First-principles data

According to r²SCAN, orthorhombic Sc₄AuS₂ in Cmcm has an absorptive part of the interband relative permittivity at 0.5 eV of 52, an absorptive part of the interband relative permittivity at 0.75 eV of 34, an absorptive part of the interband relative permittivity at 1 eV of 28, an absorptive part of the interband relative permittivity at 1.25 eV of 20, an absorptive part of the interband relative permittivity at 1.5 eV of 18 and an absorptive part of the interband relative permittivity at 2 eV of 11.
At the r²SCAN level, MgCu6Zn5 in Cmmm shows a CIE L* of 86, a CIELAB a* of 21, a b* of 25 and a CIELAB chroma of 33.
According to r²SCAN, trigonal GaSiO₃ in P-31m has an electron mass m* in the basal (ab) plane of 0.50 m₀ and a m_e*[001] of 0.33 m₀.
According to r²SCAN, Ag2Au3Zn8 in C2/m has a N(E_F) including spin-orbit coupling of 0.23 per eV per atom.
According to r²SCAN, orthorhombic RhIr₃ZnB₃ in Pmmm has a B 2p PDOS per atom integrated over occupied states of 2.4 and a boron 2p band centre (filled states only, Fermi level at zero) of -5.28 eV.
According to r²SCAN shifted to the HSE06 gap, orthorhombic SrY₂GeN₄ in Cmcm has a n(0) of 2.42, a clamped-ion dielectric permittivity ε(∞) of 5.87, a refractive index at a wavelength of 589 nm of 2.57, a long-wavelength birefringence of 0.081, a birefringence Δn at 589 nm of 0.115 and a threshold energy for direct absorption of 1 per micrometer of 2.60 eV.
According to r²SCAN, orthorhombic Y₂Cu₂Si₃ in Cmcm has a volume-normalized absorption cross section of a small nanosphere in water (400–700 nm) of 12 μm²/μm³ and a volume-normalized absorption cross section of a small nanosphere in water (700–1350 nm) of 4.8 μm²/μm³.
According to r²SCAN, monoclinic Na₃CmV₂O₈ in P2₁/c has a total magnetic moment of 0.00 μB per formula unit.
At the r²SCAN+U+rVV10 level, monoclinic Sr₂PbMnBr₈ in P2/m shows an E_form of -1.7 eV per atom.
According to r²SCAN, orthorhombic Sc₃Hf₄Zr in Pmm2 has a spectral reflectance R(λ) at 450 nm of 53 %, a spectral reflectance R(λ) at 550 nm of 53 %, a spectral reflectance R(λ) at 633 nm of 52 % and a spectral reflectance R(λ) at 650 nm of 52 %.
According to r²SCAN, monoclinic Sc₂Ni₂Ga in C2/c has a CIE L* of 77, a CIELAB a* of 2, a b* of 2 and a CIELAB chroma of 3.
According to r²SCAN, orthorhombic PdGe₂ in Cmce has a real part ε_1 of the complex permittivity for 633 nm light of 0.33 and an imaginary part of the dielectric function at 633 nm of 30.